Calculated properties

crystal; space group; method; energy offset between the first and second valence bands [eV]
ordered Rb₀.₅Na₁.₅Ga₂Se₃; C2/m; r2SCAN+rVV10; 0.65
Tl₃Pm₂HoSe₆; C2/m; r2SCAN+rVV10; 1.02
C-type holmium oxide; -; r2SCAN meta-GGA; 0.00
CdAlSbS; R3m; r2SCAN+rVV10; 0.00
Sn5O2(PO4)2; P-1; r2SCAN meta-GGA; 0.04
C30H12F6N2O2S4; P-1; r2SCAN+rVV10; 0.11
W₂O₃(PO₄)₂; Pnnm; r2SCAN meta-GGA; 0.00
CaAg2GeS4; I-42m; r2SCAN meta-GGA; 1.86
C10H14N8O5; Pmmn; r2SCAN+rVV10; 0.00
CdSbP; C2; r2SCAN+rVV10; 0.72
KAgZrSeS2; P21/m; r2SCAN meta-GGA; 0.62
RbPdH; Cmcm; r2SCAN meta-GGA; 0.14
Cs₂Tl₃Br₅; C2/m; r2SCAN+rVV10; 0.09
CsKPoO₃; P-3m1; r2SCAN meta-GGA; 0.00
C₄H₆N₆O₃; C2/c; r2SCAN+rVV10; 0.00
Ag₂TaSbO₆; Fm-3m; r2SCAN meta-GGA; 0.00
Bi3BO6; Pnma; r2SCAN meta-GGA; 0.03
MgScInS₄; Imma; r2SCAN meta-GGA; 0.00
C₁₄H₁₃NOS; P2₁; r2SCAN+rVV10; 0.00
KBa2PaO5; Immm; r2SCAN meta-GGA; 0.26
Rb₄Th₂(P₂Se₆)₃; P-1; r2SCAN+rVV10; 0.00
KScS₂; R-3m; r2SCAN meta-GGA; 0.00
Ca3In2Cl8; C2/m; r2SCAN+rVV10; 0.01
BaInCl₃; P2₁/m; r2SCAN+rVV10; 0.12